According to LAK on r2SCAN geometries, an O atom (bonded to 1 In, 2 Ga and 1 Zn; to 1 In and 2 Ga without the defect; 3.65 Å from the defect) at interstitial H (charge -1; as a hydroxyl; nearest metals Zn at 2.3 Å, Ga at 2.4 Å, Zn at 2.9 Å, In at 2.9 Å and Ga at 3.0 Å) in amorphous In-Ga-Zn oxide (In:Ga:Zn = 1:2:1) (remark: such values missed their lab check; a learned potential made the glass; metals trap two of the electrons, and in HSE06 such forms are almost never as stable as charge +1; includes a lasting rearrangement of the glass) has a quadrupole coupling C_Q of ¹⁷O of -2.52 MHz.
At the HSE06 on r2SCAN geometries level, an O atom (bonded to 3 Ga; 3.22 Å from the defect) at an O vacancy holding one H (charge -1; as H on metal; the missing O was bonded to 3 Ga; nearest metals Ga at 1.1 Å, Ga at 1.6 Å, Ga at 2.5 Å, Ga at 3.1 Å and Ga at 3.4 Å) in glassy Ga₂O₃ (remark: such values missed their lab check; a learned potential made the glass; metals trap two of the electrons, and in HSE06 such forms are almost never as stable as charge +1) shows a quadrupole coupling C_Q of ¹⁷O of 6.05 MHz.
According to HSE06 on r2SCAN geometries, an O atom (bonded to 2 In, 1 Ga and 1 Zn at 1.96 to 2.23 Å) in glassy InGaZnO₄ (non-defective cell, melt-quench realization 2) (remark: such values missed their lab check; a learned potential made the glass) has a quadrupole coupling C_Q of ¹⁷O of 2.31 MHz.
At the DFT (r2SCAN) level, an O atom (bonded to 3 Ga; 2.92 Å from the defect) at an O vacancy (charge +2; the missing O was bonded to 3 Ga; nearest metals Ga at 2.0 Å, Ga at 2.2 Å, Ga at 2.3 Å, Ga at 3.2 Å and Ga at 3.9 Å) in amorphous indium-gallium oxide (1:5 In:Ga) (remark: such values missed their lab check; a learned potential made the glass) shows a quadrupole coupling C_Q of ¹⁷O of 5.54 MHz and a field-gradient asymmetry η of 0.37.
According to r2SCAN with semicore states, an O atom (bonded to 2 In and 1 Ga at 1.83 to 2.17 Å) in amorphous 4:2:3 indium-gallium-zinc oxide (non-defective cell, melt-quench realization 1) (remark: such values missed their lab check; a learned potential made the glass) has a quadrupole coupling C_Q of ¹⁷O of 4.57 MHz.
According to DFT (r2SCAN), an O atom (bonded to 2 In and 1 Zn; 3.37 Å from the defect) at an O vacancy holding one H (charge -1; as H on metal; the missing O was bonded to 3 In and 1 Zn; nearest metals In at 1.7 Å, In at 2.3 Å, In at 2.5 Å, In at 2.5 Å and Zn at 3.5 Å) in amorphous indium-zinc oxide (1:1 In:Zn) (remark: such values missed their lab check; a learned potential made the glass; it may ionize in a larger cell; metals trap two of the electrons, and in HSE06 such forms are almost never as stable as charge +1) has a quadrupole coupling C_Q of ¹⁷O of 3.94 MHz and a field-gradient asymmetry η of 0.48.
At the LAK on r2SCAN geometries level, an O atom (bonded to 2 Ga and 2 Zn; 3.83 Å from the defect) at an O vacancy (charge +2; the missing O was bonded to 2 In, 1 Ga and 1 Zn; nearest metals In at 2.1 Å, Ga at 2.2 Å, Zn at 2.5 Å, Zn at 3.6 Å and In at 3.6 Å) in amorphous 1:3:2 indium-gallium-zinc oxide (remark: such values missed their lab check; a learned potential made the glass) shows a quadrupole coupling C_Q of ¹⁷O of -3.01 MHz.
At the DFT (r2SCAN) level, an O atom (bonded to 1 In, 1 Ga and 2 Zn; 2.81 Å from the defect) at interstitial H (charge -1; as a hydroxyl; nearest metals Ga at 2.4 Å, Ga at 2.6 Å, Zn at 2.6 Å, In at 2.7 Å and In at 2.8 Å) in amorphous In-Ga-Zn oxide (In:Ga:Zn = 5:1:3) (remark: such values missed their lab check; a learned potential made the glass; it may ionize in a larger cell; metals trap two of the electrons, and in HSE06 such forms are almost never as stable as charge +1; includes a lasting rearrangement of the glass) shows a quadrupole coupling C_Q of ¹⁷O of 3.45 MHz and a field-gradient asymmetry η of 0.46.
According to DFT (r2SCAN), an O atom (bonded to 1 In and 2 Zn at 1.87 to 2.02 Å) in amorphous In-Ga-Zn oxide (In:Ga:Zn = 2:2:1) (defect-free, quenched sample 1) (remark: such values missed their lab check; a learned potential made the glass) has a quadrupole coupling C_Q of ¹⁷O of 5.62 MHz and a field-gradient asymmetry η of 0.23.
According to HSE06 on r2SCAN geometries, an O atom (bonded to 1 In and 3 Zn; 3.32 Å from the defect) at interstitial H (charge -1; as a hydroxyl; nearest metals In at 2.6 Å, Zn at 2.7 Å, In at 2.8 Å, Zn at 2.8 Å and Zn at 2.9 Å) in amorphous indium-zinc oxide (1:2 In:Zn) (remark: such values missed their lab check; a learned potential made the glass; metals trap two of the electrons, and in HSE06 such forms are almost never as stable as charge +1; includes a lasting rearrangement of the glass) has a quadrupole coupling C_Q of ¹⁷O of -3.79 MHz.
According to LAK on r2SCAN geometries, an O atom (bonded to 1 In, 1 Ga and 1 Zn; 3.08 Å from the defect) at interstitial H (charge -1; as H on metal; nearest metals In at 1.8 Å, Ga at 2.4 Å, Zn at 2.6 Å, Zn at 2.7 Å and Ga at 3.3 Å) in amorphous In-Ga-Zn oxide (In:Ga:Zn = 1:1:4) (remark: such values missed their lab check; a learned potential made the glass; usually not the lowest form at this charge; the sign means little, as η is near 1) has a quadrupole coupling C_Q of ¹⁷O of -3.51 MHz.
According to DFT (r2SCAN), an O atom (bonded to 4 In; 2.94 Å from the defect) at an O vacancy holding one H (charge +1; as H on metal; the missing O was bonded to 1 In and 2 Ga; nearest metals Ga at 1.7 Å, In at 2.2 Å, Ga at 2.4 Å, Ga at 2.7 Å and Ga at 3.5 Å) in amorphous indium-gallium oxide (3:1 In:Ga) (remark: such values missed their lab check; a learned potential made the glass) has a quadrupole coupling C_Q of ¹⁷O of 2.72 MHz and a field-gradient asymmetry η of 0.86.
At the HSE06 on r2SCAN geometries level, an O atom (bonded to 3 In and 1 Zn; 3.14 Å from the defect) at an O vacancy (charge +2; the missing O was bonded to 2 In and 1 Ga; nearest metals Ga at 2.4 Å, In at 2.6 Å, Ga at 3.2 Å, In at 3.3 Å and Zn at 3.4 Å) in amorphous 3:1:2 indium-gallium-zinc oxide (remark: such values missed their lab check; a learned potential made the glass; the sign means little, as η is near 1) shows a quadrupole coupling C_Q of ¹⁷O of -3.22 MHz.
At the HSE06 on r2SCAN geometries level, an O atom (bonded to 4 In at 2.05 to 2.44 Å) in amorphous indium-zinc oxide (2:1 In:Zn) (non-defective cell, melt-quench realization 2) (remark: such values missed their lab check; a learned potential made the glass) shows a quadrupole coupling C_Q of ¹⁷O of 1.65 MHz.
At the DFT (r2SCAN) level, an O atom (bonded to 2 In and 1 Ga at 1.96 to 2.11 Å) in amorphous 2:1:1 indium-gallium-zinc oxide (non-defective cell, melt-quench realization 4) (remark: such values missed their lab check; a learned potential made the glass; the sign means little, as η is near 1) shows a quadrupole coupling C_Q of ¹⁷O of -3.52 MHz and a field-gradient asymmetry η of 0.91.
At the HSE06 on r2SCAN geometries level, an O atom (bonded to 2 In, 1 Ga and 1 Zn; 3.68 Å from the defect) at interstitial H (charge +1; as a hydroxyl; nearest metals Ga at 2.3 Å, Ga at 2.5 Å, Zn at 2.7 Å, Ga at 3.3 Å and In at 3.3 Å) in amorphous In-Ga-Zn oxide (In:Ga:Zn = 2:1:2) (remark: such values missed their lab check; a learned potential made the glass; includes a lasting rearrangement of the glass) shows a quadrupole coupling C_Q of ¹⁷O of 2.45 MHz.